DFT-PBE predicts that Li₂CuO₄ (space group P2/m) has a mean atomic volume of 9.7 Å^3/atom. DFT-r2SCAN gives Ir₅NiSi₂ (space group I422) a density of 16.69 g/cm³, a decomposition energy (negative if stable) of 9 meV/atom, a cohesive energy of 6.62 eV atom⁻¹ and an electronic DOS g(E_F) of 0.39 per eV per atom. PBEsol+DMFT at 600 K gives Rb2MnCl5 (space group P4/nmm) (double counting: following, kelvin: 600) a magnetic-ion share of the DOS at whichever edge of that gap has the smaller share of 46 %. r²SCAN+rVV10 gives MgLuRbSe₃ (space group Cmcm) a theoretical electronic band gap of 2.85 eV.